DFT results

Pd5GaAs (space group P4/mmm), (001) surface by DFT (r2SCAN) -> E_surf 1.5 J/m²
L10 AuFe (111) surface by DFT (r2SCAN) -> E_surf 1.4 J/m²
F40NbSb7 (1-11) surface (space group P-1) by r²SCAN+rVV10 -> E_surf 0.1 J/m²
HgTe (space group F-43m), (210) surface by DFT (r2SCAN) -> E_surf 0.2 J/m²
MnNaNd3O12Ti3 (100) surface (space group P1) by DFT (r2SCAN) -> E_surf 1.3 J/m²
Ba2BiInS5 (space group Cmc21), (021) surface by r²SCAN+rVV10 -> E_surf 0.7 J/m²
Te3Y5 (011) surface (space group Pnma) by DFT (r2SCAN) -> E_surf 0.6 J/m²
Hf2Ni3Si (10-11) surface (space group P63/mmc), non-spin-polarized by DFT (r2SCAN) -> E_surf 2.4 J/m²